Calculated properties

Crystal & Symmetry & Method & Result \\
\hline
tetragonal LaZnGe & I$\bar{4}$m2 & r²SCAN & elastic constant C33 168.0 GPa; elastic constant C44 55.98 GPa; Poisson's ratio (Hill average) 0.204; longitudinal speed of sound in a polycrystal 4.722 km/s; transverse speed of sound in a polycrystal 2.879 km/s; elastic Debye temperature 332.4 K \\
tetragonal Sc$_4$ZrAg & P4/mmm & PBEsol & elastic constant C33 99.69 GPa; elastic constant C44 49.47 GPa; Poisson's ratio (Hill average) 0.291; longitudinal speed of sound in a polycrystal 4.878 km/s; transverse speed of sound in a polycrystal 2.649 km/s; elastic Debye temperature 314.1 K \\
hexagonal SrNi$_2$Zn$_3$ & P6/mmm & HSE06 & elastic constant C33 136.2 GPa; elastic constant C44 42.27 GPa; Poisson's ratio (Hill average) 0.308; longitudinal speed of sound in a polycrystal 4.349 km/s; transverse speed of sound in a polycrystal 2.291 km/s; elastic Debye temperature 297.1 K \\
trigonal Hf$_2$C & P$\bar{3}$m1 & r²SCAN & elastic constant C33 292.6 GPa; elastic constant C44 28.46 GPa; Poisson's ratio (Hill average) 0.306; longitudinal speed of sound in a polycrystal 4.363 km/s; transverse speed of sound in a polycrystal 2.307 km/s; elastic Debye temperature 301.9 K \\
Mg6Sn2O & P-3m1 & r²SCAN & elastic constant C33 99.32 GPa; elastic constant C44 21.28 GPa; highest zone-centre vibration of the computed cell 345.9 cm⁻¹; Poisson's ratio (Hill average) 0.298; longitudinal speed of sound in a polycrystal 5.024 km/s; transverse speed of sound in a polycrystal 2.696 km/s \\
tetragonal Y$_5$Pd$_4$In & P4/mmm & PBEsol & elastic constant C33 116.2 GPa; elastic constant C44 36.16 GPa; Poisson's ratio (Hill average) 0.331; longitudinal speed of sound in a polycrystal 4.248 km/s; transverse speed of sound in a polycrystal 2.133 km/s; elastic Debye temperature 255.3 K \\
tetragonal MgYAg$_2$ & P4/mmm & PBEsol & elastic constant C33 106.4 GPa; elastic constant C44 32.64 GPa; Poisson's ratio (Hill average) 0.330; longitudinal speed of sound in a polycrystal 3.987 km/s; transverse speed of sound in a polycrystal 2.008 km/s; elastic Debye temperature 244.9 K \\
rhombohedral PtPd$_2$Te$_6$ & R$\bar{3}$ & PBEsol & elastic constant C33 77.64 GPa; elastic constant C44 34.33 GPa; Poisson's ratio (Hill average) 0.286; longitudinal speed of sound in a polycrystal 3.522 km/s; transverse speed of sound in a polycrystal 1.927 km/s; elastic Debye temperature 221.6 K \\